Calculated properties

PBEsol run on SrGaSi in I41md, Na substituting for Sr, 1 in 10 finished: substitutional energy = 1.7 eV
r2SCAN run on HfRhSn in No. 190, neutral O at an interstitial site (Oᵢ), 36 atoms/cell finished: density of electronic states g(E) within roughly 0.4 eV on either side of the Fermi level = 0.295 states/eV per atom
r²SCAN+D3(BJ)-ATM run on CuSO₄, N atom occupying an O lattice site (N_O) (1-fold site) in a sheet, substitution level 1/16 (remark: not the ground state) finished: substitutional energy = 4.0 eV
r2SCAN run on Hf2TaNb3C6 in P-3m1, neutral C vacancy (next to 3 Hf and 3 Nb), 48-atom cell finished: density of electronic states g(E) within roughly 0.4 eV on either side of the Fermi level = 0.304 states/eV per atom
optB88-vdW run on Zr₃CoNi₂Al₃, (101̄0) surface slab, approximately 12 Å thick, indexed in the ordered unit cell, with Pt on the outermost Ni sites finished: E_vac − E_F = 3.6 eV
SevenNet-l3i5 (machine-learned potential) run on Sr₃Ga₃Si₂SbO₁₄ in No. 150 finished: elastic tensor component C44 = 47.04 GPa, ν_VRH = 0.304
PBEsol run on ZrTiN₂ in No. 164, neutral Zr-on-Ti antisite (Zr_Ti) (site 2 of 2), 48-atom supercell, elemental reference states finished: defect formation energy = 0.0 eV
MS0 run on YScIn2N4 in P4mm (remark: doubtful: it includes the strain energy of another functional's geometry) finished: E_form = -0.8 eV atom⁻¹
r2SCAN run on Sr4As2Te in I41/amd, Sn substituting for As, 1 in 8 finished: unit-cell edge length a = 9.262 Å, lattice parameter c = 13.79 Å, average distance from the dopant site to its 6 nearest neighbors = 3.291 Å, ΔV/V (per-atom volumes) = 1.394 %
PBEsol+DMFT run on ScTi₂Fe₃ in No. 123, (101) surface, thickness t = 11.2 Å finished: computed VBM–CBM gap = 0.0 eV
SCAN run on In₅GaTeSe₅ in No. 8, two-dimensional structure, number of layers: 1 (remark: doubtful) finished: VBM depth below vacuum = 5.9 eV
MS0 run on TiTaCo2 in P4/mmm, (110) surface, 8.0 Å film finished: density of electronic states g(E) within roughly 0.2 eV on either side of the Fermi level = 0.845 states/eV per atom
r²SCAN+D3(BJ)-ATM run on Sc5As4Se in I4/m, (110) surface, 18.1 Å film finished: E_vac − E_F = 3.8 eV
sX-LDA run on Sr₂Au₂PAs in No. 187, (112̄0) surface, thickness t = 8.8 Å finished: VBM depth below vacuum = 4.0 eV
LDA run on GeBiTe₃ in No. 2, As atom occupying a Ge lattice site (As_Ge), substitution level 1/6 (remark: doubtful: it includes the strain energy of another functional's geometry) finished: substitutional energy = 0.2 eV
r2SCAN run on Ti₄AuAg in No. 123, neutral Ti vacancy defect (Vac_Ti) (next to 4 Au and 8 Ti), 24-atom supercell, elemental reference states finished: defect formation energy = 2.8 eV